DFT results

elementary step CH₃CHCH₂* + * → CH₂CHCH₂* + H* on Mo(111) | harmonic transition-state theory on rev-vdW-DF2 (remark: this method missed its lab check on barriers) | log₁₀ of the forward rate constant kf (s⁻¹) at 200 °C: 10.9 | log₁₀ of the forward rate constant kf (s⁻¹) at 300 °C: 11.3 | log₁₀ of the forward rate constant kf (s⁻¹) at 400 °C: 11.5 | log10 of the backward rate constant in site⁻¹ s⁻¹ at 300 °C and unit coverages: 7.7 | log10 of the reactive uptake coefficient per gas-surface collision at T = 300 °C: 0.0
CHC(O)CHCC(C)CC* + O* → CCC(C)CCHC(C)O* + OH* on Ru(10-11) | harmonic transition-state theory on optB88-vdW//rev-vdW-DF2 (remark: the same calculation in rev-vdW-DF2 missed its lab check on barriers) | base-10 logarithm of the per-site forward rate constant in s⁻¹ at 200 °C and unit coverages: -3.8 | base-10 logarithm of the per-site forward rate constant in s⁻¹ at 300 °C and unit coverages: -0.8 | base-10 logarithm of the per-site forward rate constant in s⁻¹ at 400 °C and unit coverages: 1.3 | log10 of the backward rate constant in site⁻¹ s⁻¹ at 300 °C and unit coverages: 1.5